Calculated properties

Q: What does transition-state theory with Eckart tunneling on r2SCAN-D4//ωB97X-D3(BJ) give for the gas-phase oxidative addition CuCp + CH3CH2I → Cu(C2H5)CpI (remark: the same calculation in ωB97M-V missed its lab check on rates; overstated, as the saddle lies below the reactants; may be far slower at low pressure; backside and radical paths weren't searched)?
A: The decadic logarithm of the reaction rate constant in cm³ per molecule per second at 100 °C in the high-pressure limit is -9.6, the decadic logarithm of the reaction rate constant in cm³ per molecule per second at 200 °C in the high-pressure limit is -9.5, the decadic logarithm of the reaction rate constant in cm³ per molecule per second at 300 °C in the high-pressure limit is -9.5 and the decadic logarithm of the reaction rate constant in cm³ per molecule per second at 400 °C in the high-pressure limit is -9.5.

Q: What does HISS give for the carbon–carbon complex (C_Si–C_Si) in beta-trisilicon tetranitride (overall spin moment 0 μB when the defect charge is -2, 1 μB when it is -3, metastable arrangement when it is -2) (remark: it has rearranged away from the named sites; one charge is never the lowest (negative U); such values missed their lab check)?
A: The relaxation energy in charge state -2, from the equilibrium geometry of charge state -3 is 1.58 eV and the relaxation energy in charge state -3, from the equilibrium geometry of charge state -2 is 2.36 eV.

Q: What does rev-vdW-DF2 give for the reaction SiOCH(CH3)2* → CH3CH(CH3)O* + Si* on Si/Ti-terminated Ti5Si3(0001) (remark: the program warned about an electronic state)?
A: The d(O–Si) at the transition state for the bond being cleaved is 2.33 Å, the abs(ν_imag) at the TS, rigid slab is 175 cm-1 and the zero-point energy correction to the forward activation energy is -0.03 eV.

Q: What does DFT-r2SCAN give for a V_O defect in the vicinity of the interface between HfO₂ and the Ga-terminated (001) surface of GaAs (4.4 Å into the amorphous HfO2 from interface 2, the lower cation-terminated (001) face of GaAs against HfO2, at a site bonded to 3 Hf) (remark: one site in one model; one charge is only metastable; a lower structure may be missing; the same calculation in HSE06 missed its lab check)?
A: The Fermi level position above the GaAs VBM where the stable charge state changes between +2 and +1 is 1.27 eV.

Q: What does DFT-r2SCAN give for C on N's site with added H near the interface of Al2O3 on GaN(0001) (1.5 Å into the GaN from interface 1, the Ga face, (0001), of GaN against Al2O3) (remark: one site in one model; includes a wider rearrangement of the stack; its depth differs with its charge; not checked against measurements)?
A: The H binding energy (positive if bound) relative to interstitial H 5.1 Å into GaN, Fermi level at the GaN VBM is 0.88 eV.

Task: estimate the rev-vdW-DF2 result for gaseous Hf2(C8H14NO2)2(OiPr)6 (C8H14NO2 has SMILES COCCN=C(C)C=C(C)[O-]) (from the crystal with space group P-1, 1 formula unit per primitive cell, hypothetical packing copied from the Zr analogue).
Answer: dipole moment magnitude 0.00 D, lowest normal-mode frequency (harmonic) 20 cm-1, mean Hf–O bond distance 2.067 Å, mean Hf–N bond distance 2.332 Å and average Hf-Hf separation across bridges 3.528 Å

Task: estimate the DFT-PBEsol result for the band of the O-H stretch of weakly hydrogen-bonded OH bonded to Hf and Si (one mode per cell) at the reacting site after the step In-O-H* + HfCl4 → In-O-HfCl3* + HCl (earlier: InMe3 binds at O-H and loses Me as CH4, then H2O replaces the grafted group's Me with OH, releasing CH4 (twice)) on hydroxylated α-cristobalite SiO₂(101) (single silanols, 4.9 OH/nm²) (cell area 1.6 nm²) (remark: not checked against measurements; another conformer than in r2SCAN+rVV10; the product may have lower forms).
Answer: surface-normal component of the infrared intensity per cell 0.5 km/mol

Task: estimate the ωB97M-V/SMD//B3LYP-D4 result for the Si–N scission of a water-solvated silicon nitride cluster (Si(OH)F₂-NHSiH₃) by H₃PO₄ in combination with the H₃O⁺ cation (extra explicit H2O: 3, etchant: 1 mol/L, preassociated, mechanism: associative) (remark: this method missed its lab check).
Answer: Gibbs energy change ΔG for forming the prereaction complex from the separated reactants at 25 °C 28.4 kJ/mol, Gibbs free energy change at 25 °C from the separated reactants to transition state 1 (Si-O bond-forming step) 51.3 kJ/mol, G_rel of the 1st intermediate (adduct, T = 25 °C, referenced to separated reactants) 34.7 kJ/mol, ΔG‡(TS2, H transfer) measured from the separated reactants at 25 °C 49.2 kJ/mol, second-intermediate free energy referenced to the free reactants (adduct, 25 °C) 1.6 kJ/mol and Gibbs energy ΔG of the post-reactive complex relative to the reactants at infinite separation (25 °C) -34.1 kJ/mol

Q: What does r2SCAN ΔSCF give for the nitrogen–hydrogen complex (N_Se–Hᵢ) in zinc-blende ZnSe in F4̄3m, no. 216 (charge 0, atom: N with 1 H at 1.03 Å and 3 Zn at 1.98 to 1.99 Å, part of the defect) (remark: such values missed their lab check)?
A: The N 1s binding energy minus that of nitrogen substituting for selenium in charge state -1 is 1.12 eV, the N 1s BE shift due to initial-state effects, relative to the N-on-Se defect at q = -1 is 0.53 eV and the core-hole screening contribution to the N 1s binding-energy shift with respect to substitutional N_Se with charge -1 is 0.59 eV.

Task: estimate the optB86b-vdW result for an AbA–CaC–BcB–CaC–AbA–BcB-stacked 6-layer WS₂ (stacking sequence read from the bottom up, capital letters denote anions) (remark: not checked against measurements; this method probably binds layers somewhat too strongly).
Answer: interlayer binding energy Eb per interface 25.13 meV/Å^2

Task: estimate the DD-PBE0 on HSE06 geometries result for the nitrogen–yttrium complex (N_O–Y_Ti) in anatase (titanium(IV) oxide) (charge +1, spin 1/2, about Cs symmetry, nucleus: Y with 5 O at 2.12 to 2.26 Å and 1 N at 2.42 Å, part of the defect, 2.42 Å from the atom with the most spin).
Answer: N↑ − N↓ in the atom's Voronoi cell 0.005 electrons

Task: estimate the harmonic transition-state theory on r2SCAN+rVV10//rev-vdW-DF2 result for the reaction Al(N(CH3)2)(dmap)* → Al(N(CH3)2)* + dmap* on Al/Cu-terminated θ-CuAl2(101) (dmap: 1-dimethylamino-2-propoxide) (remark: the same calculation in rev-vdW-DF2 missed its lab check on barriers; DFT didn't follow the whole path).
Answer: log10(kf/s⁻¹) at 200 °C -2.7, log10(kf/s⁻¹) at 300 °C 0.3, log10(kf/s⁻¹) at 400 °C 2.4 and log10 of the reverse reaction rate per site in s⁻¹ at unit coverages and 300 °C 3.8

Q: What does binary-encounter-Bethe (BEB) theory on G0W0 levels//ωB97X-D3(BJ) give for gaseous Zn(EtCp)2 (name: bis(ethylcyclopentadienyl)zinc) (remark: not checked against measurements)?
A: The k_ion (Maxwellian electrons, kBT = 2 eV) is 1.7e-15 m³/s, the k_ion (Maxwellian electrons, kBT = 3 eV) is 1.1e-14 m³/s, the k_ion (Maxwellian electrons, kBT = 5 eV) is 6e-14 m³/s and the k_ion (Maxwellian electrons, kBT = 10 eV) is 2.8e-13 m³/s.

Task: estimate the ωB97M-V/SMD//B3LYP-D4 result for the third TS of H₂F₃⁻-induced Si–N bond scission in aqueous Si(NHSiH₃)F₂-NHSiH₃ (a molecular model of silicon nitride) (3 further explicit waters, etchant at 1 mol/L, associative path; at this point: Si-F forms and H transfer).
Answer: Si-N Wiberg bond order (bond to the leaving group) 0.71, IAO partial charge of the central Si 1.93 e, IAO charge on the leaving N -1.20 e and Wiberg bond order (WBO) of the forming silicon–fluorine bond 0.12

Task: estimate the r2SCAN-D4/SMD//B3LYP-D4 result for the aqueous oxidation of the Si-Si bond of SiH(OH)-SiH2 in the ring SiH(OH)(SiH2)5 (a cluster model of amorphous silicon) by H2O2 (extra explicit H2O: 3, etchant: 1 mol/L, reaction type: multistep oxidation) (remark: this method missed its lab check; the change with temperature is unreliable).
Answer: log10 of the reaction rate per bond in 1/s from the Eyring equation at 80 °C with 1 M etchant 0.9

Q: What does DFT-r2SCAN give for an O atom (bonded to 4 In; 3.53 Å from the defect) at interstitial H (charge +1; as a hydroxyl; nearest metals Zn at 2.5 Å, In at 2.8 Å, In at 2.9 Å, In at 2.9 Å and In at 3.0 Å) in non-crystalline In–Ga–Zn oxide with [In]:[Ga]:[Zn] = 10:1:1 (remark: such values missed their lab check; a learned potential made the glass)?
A: The ¹⁷O QCC (C_Q) is 0.64 MHz and the η (EFG) is 0.19.